Calculated properties

At the DFT (r2SCAN) level, LaCoNiSi<sub>2</sub> (space group No. 119) shows an absorption of a small sphere in water (400 to 700 nm) of 17 μm²/μm³ and an absorption of a small sphere in water (700 to 1350 nm) of 8.8 μm²/μm³.

According to DFT (r2SCAN), Ba<sub>2</sub>AuGe (space group No. 11) has an absorption of a small sphere in water (400 to 700 nm) of 22 μm²/μm³ and an absorption of a small sphere in water (700 to 1350 nm) of 6.8 μm²/μm³.

At the DFT (r2SCAN) level, La3Pd4Ga2 (space group C2/m) shows an absorption of a small sphere in water (400 to 700 nm) of 21 μm²/μm³ and an absorption of a small sphere in water (700 to 1350 nm) of 5.6 μm²/μm³.

According to DFT (r2SCAN), Zn<sub>4</sub>Ga<sub>4</sub>Al<sub>3</sub> (space group No. 2) has an absorption of a small sphere in water (400 to 700 nm) of 4.2 μm²/μm³ and an absorption of a small sphere in water (700 to 1350 nm) of 1.4 μm²/μm³.

According to DFT (r2SCAN), Pr<sub>2</sub>Ni<sub>12</sub>P<sub>7</sub> (space group No. 174) has an absorption of a small sphere in water (400 to 700 nm) of 18 μm²/μm³ and an absorption of a small sphere in water (700 to 1350 nm) of 6.3 μm²/μm³.

At the DFT (r2SCAN) level, Ni<sub>2</sub>PdSn (space group No. 225) shows an absorption of a small sphere in water (400 to 700 nm) of 23 μm²/μm³ and an absorption of a small sphere in water (700 to 1350 nm) of 6.3 μm²/μm³.

According to DFT (r2SCAN), URu4B4 (space group I4_1/acd, tetragonal) has an absorption of a small sphere in water (400 to 700 nm) of 9.8 μm²/μm³ and an absorption of a small sphere in water (700 to 1350 nm) of 2.7 μm²/μm³.

According to DFT (r2SCAN), TiNbMo<sub>4</sub> (space group No. 65) has an absorption of a small sphere in water (400 to 700 nm) of 9.8 μm²/μm³ and an absorption of a small sphere in water (700 to 1350 nm) of 3.7 μm²/μm³.

According to DFT (r2SCAN), LaMg<sub>4</sub>Cu (space group No. 189) has an absorption of a small sphere in water (400 to 700 nm) of 22 μm²/μm³ and an absorption of a small sphere in water (700 to 1350 nm) of 4.5 μm²/μm³.

According to DFT (r2SCAN), Y9Mg5Ni4 (space group P4/mmm) has an absorption of a small sphere in water (400 to 700 nm) of 20 μm²/μm³ and an absorption of a small sphere in water (700 to 1350 nm) of 6.8 μm²/μm³.

According to r²SCAN+rVV10, La<sub>8</sub>P<sub>3</sub>NTe<sub>4</sub> (space group No. 166) has an absorption of a small sphere in water (400 to 700 nm) of 7.8 μm²/μm³ and an absorption of a small sphere in water (700 to 1350 nm) of 14 μm²/μm³.

According to DFT (r2SCAN), Pd<sub>5</sub>Pt<sub>5</sub>In<sub>2</sub> (space group No. 12) has an absorption of a small sphere in water (400 to 700 nm) of 17 μm²/μm³ and an absorption of a small sphere in water (700 to 1350 nm) of 3.7 μm²/μm³.